Simulation summary

Task: estimate the r2SCAN meta-GGA result for Ba2In3Sn in Cm, No. 8.
Answer: average Ba-site bond length (16 nearest neighbors) 3.938 angstrom